First-principles data

We ran DFT-PBEsol on Ir3Co(11-20) [R-3m] (6.7 Å film) and found that its magnetic moment per atom is 0.5 μ_B/atom.

When Sn at the Si position (Sn_Si) (5-fold site) in Sr2Au4ZnSi3 [C222] (1 in 9) is calculated with vdW-DF, the electronic DOS in a window of about ±0.4 eV centered on the Fermi energy is 0.384 states/eV per atom.